First-principles data

According to DFT (r2SCAN), NbCrN (P4/nmm) (-1% uniaxial strain along [001]) has a softest optical mode frequency at q = 0 (negative if unstable) of 142.7 cm-1. According to DFT-PBEsol, Mn3Rh (Pm-3m) (+0.75% biaxial strain in the (001) plane) (remark: doubtful: the cells may be in different spin or electronic states, so their differences needn't come from the stated change; without LO-TO splitting) has a highest phonon wavenumber at q = 0 (without LO–TO splitting) of 276 cm-1.